First-principles data

Crystal	Space group	Theory	C adsorption energy (BEEF-vdW) [eV]	BEEF-vdW adsorption energy of CO [eV]	BEEF-vdW adsorption energy difference E_ads(C) − E_ads(CO) [eV]
In1 Po1 Th1(001) surface	No. 139	BEEF-vdW, on RPBE's structures	2.75	-0.57	3.32